r2SCAN gives the neutral point defect B_i in CaTl3 [Pm-3m, cubic] (32-atom cell, Ca-rich) an E_f of 2.3 eV. r2SCAN+SOC gives a neutral Pd vacancy (site 3 of 5) in PtPd12Sn3 [P4/mmm] (32-atom cell, from the pure elements) (remark: doubtful: it includes the strain energy of another functional's geometry) an E_f of 1.1 eV. PET-OMat-S (machine-learned potential) predicts that a neutral In vacancy (next to 6 As) in In3PAs2 [P-3m1] (24-atom cell, from the pure elements) has an E_f of 1.5 eV. PET-OMat-S (machine-learned potential) predicts that the neutral point defect V_N in Zr3InN2 [P63/mmc, hexagonal] (36-atom cell, from the pure elements) has an E_f of 3.5 eV. PBEsol gives a neutral Li vacancy in RbLiSe [P4/nmm] (24-atom cell, from the pure elements) an E_f of 2.9 eV. SevenNet-0 (machine-learned potential) predicts that a neutral Te vacancy (site 6 of 8) in Sn2BiSb3Te8 [Cm] (42-atom cell, from the pure elements) (remark: doubtful: it includes the strain energy of another functional's geometry) has an E_f of 1.1 eV. PET-OMAD-S (machine-learned potential) predicts that the neutral point defect V_Mg (next to 8 Mg, 2 Sr and 2 Zn) in SrMg4Zn [Pmma, orthorhombic] (24-atom cell, from the pure elements) has an E_f of 0.8 eV. OFR2 predicts that a neutral Pd vacancy in CoPdSi4 [R-3m] (24-atom cell, from the pure elements) (remark: doubtful: it includes the strain energy of another functional's geometry) has an E_f of 2.6 eV. PBEsol gives a neutral Au vacancy in AgAuS2 [C2/m] (36-atom cell, from the pure elements) (remark: doubtful: it relaxed to a cell whose proportions differ from the given one's by over 8%) an E_f of 1.5 eV. OFR2 predicts that the neutral point defect In_Rh in Ca2RhIn3 [R-3m, rhombohedral] (24-atom cell, from the pure elements) (remark: doubtful: it includes the strain energy of another functional's geometry) has an E_f of 0.3 eV. HSE06 gives a neutral Ga vacancy in MgCo6GaC2 [Fm-3m] (40-atom cell, from the pure elements) (remark: doubtful: it includes the strain energy of another functional's geometry) an E_f of 2.7 eV. r2SCAN+rVV10 gives the neutral point defect V_Ta in TiTaFeCo [F-43m, cubic] (32-atom cell, from the pure elements) (remark: doubtful: it includes the strain energy of another functional's geometry) an E_f of 3.4 eV. HSE06 predicts that the neutral point defect V_Si (10-fold site) in Mn6B2Si [Immm, orthorhombic] (36-atom cell, from the pure elements) (remark: doubtful: it includes the strain energy of another functional's geometry) has an E_f of -20.2 eV. PBEsol predicts that the neutral point defect Cu_Au in AuCu4Si [C2/m, monoclinic] (24-atom cell, from the pure elements) has an E_f of 0.3 eV. optB88-vdW gives the neutral point defect V_In (site 4 of 6) in In6AlSb7 [P1, triclinic] (28-atom cell, from the pure elements) (remark: doubtful) an E_f of 2.0 eV. LDA predicts that a neutral N interstitial in Zr4TiC5 [R-3m] (30-atom cell, from the pure elements) (remark: doubtful: it includes the strain energy of another functional's geometry) has an E_f of 0.5 eV. r2SCAN gives the neutral point defect Pt_Cu in Pt2CuZn [I4/mmm, tetragonal] (32-atom cell, from the pure elements) an E_f of 0.6 eV. r2SCAN gives the neutral point defect V_La in LaCr2Si2C [P4/mmm, tetragonal] (24-atom cell, from the pure elements) (remark: doubtful: the cells may be in different spin or electronic states, so their differences needn't come from the stated change) an E_f of 3.0 eV. r2SCAN gives the neutral point defect V_O (site 2 of 3) in ordered Sr0.75Ca0.25FeO3 [P4/mmm, tetragonal] (40-atom cell, from the pure elements) an E_f of 1.8 eV. HSE06 predicts that the neutral point defect Vac_V (site 1 of 5) in V12CuGe3 [Pmmm, orthorhombic] (32-atom cell, from the pure elements) (remark: doubtful: it includes the strain energy of another functional's geometry) has an E_f of 2.0 eV. r2SCAN+D3(BJ) predicts that a neutral Se vacancy (site 3 of 3) in Ga4Se3S [P-6m2] (48-atom cell, from the pure elements) has an E_f of 3.1 eV. HSE06 gives the neutral point defect Cu_Pd (next to 2 Bi, 2 Cu and 8 Pd) in Pd6CuBi [P4/mmm, tetragonal] (32-atom cell, from the pure elements) (remark: doubtful: it includes the strain energy of another functional's geometry) an E_f of 0.0 eV. PET-MAD-S 1.6 (machine-learned potential) gives the neutral point defect V_Ti (site 4 of 4) in Ti4NbAl11 [P4mm, tetragonal] (64-atom cell, from the pure elements) an E_f of 1.5 eV. PBEsol gives a neutral Zr-on-Sb antisite in Zr4AlC2Sb [P-6m2] (32-atom cell, from the pure elements) an E_f of 1.8 eV.